compound, space group, case, theory, remark, result
SrAl (112̄0) surface, "R3̄m, no. 166", film thickness 8.9 Å, DFT (LDA), -, density of states within about 0.2 eV of the Fermi level 1.062 states/eV per atom
Mn4Al3, -, "(001) film, about 10 Å thick ({100} on the underlying cubic axes)", DFT-PBEsol, -, density of states within about 0.2 eV of the Fermi level 0.982 states/eV per atom
Sc₆In₂O (111) surface, "Fm3̄m, no. 225", film thickness 5.1 Å, DFT-r2SCAN, -, density of states within about 0.2 eV of the Fermi level 1.250 states/eV per atom
NiAu2, C2/m, "(001) surface, 6.7 Å film", DFT (LDA), -, density of states within about 0.2 eV of the Fermi level 1.031 states/eV per atom; spin polarisation near the Fermi level -46.57 %; largest spin moment on one atom 0.330 μB
SrAuCuSi₂ (100) surface, "I4̄m2, no. 119", film thickness 6.4 Å, DFT-r2SCAN, doubtful, density of states within about 0.2 eV of the Fermi level 0.349 states/eV per atom
Y2Ni2Cu3, C2/m, "(100) surface, 8.8 Å film", DFT (LDA), -, density of states within about 0.2 eV of the Fermi level 0.600 states/eV per atom
PdNiCu₂ (101̄0) surface, "R3̄m, no. 166", film thickness 5.2 Å, DFT-r2SCAN, -, density of states within about 0.2 eV of the Fermi level 0.650 states/eV per atom; spin polarisation near the Fermi level -36.23 %; largest spin moment on one atom 0.870 μB
PtTe5, Cmmm, "(100) surface, 4.1 Å film", r2SCAN+SOC, doubtful, density of states within about 0.2 eV of the Fermi level 0.641 states/eV per atom
ScHfP₂ (110) surface, "I4₁/amd, no. 141", film thickness 5.5 Å, HISS, -, density of states within about 0.2 eV of the Fermi level 0.297 states/eV per atom
La2RuFeSi4, Amm2, "(010) surface, 4.2 Å film", DFT-PBEsol, -, density of states within about 0.2 eV of the Fermi level 0.739 states/eV per atom
Y3Rh2Au3, P-62m, -, DFT-r2SCAN, -, density of states within about 0.2 eV of the Fermi level 0.440 states/eV per atom
Pt3Sn4, C2/m, "(001) surface, 16.2 Å film", DFT-HSE06, -, density of states within about 0.2 eV of the Fermi level 0.351 states/eV per atom